Calculations on bcc Mo Σ5 (210)[001] symmetrical tilt grain boundary with Mg impurity (substituting for Mo on the boundary plane, one solute atom per 0.89 nm²) with DFT (r2SCAN) (remark: this method missed its lab check) yield a segregation energy from a substitutional site in bulk Mo (negative if bound) of 0.03 eV.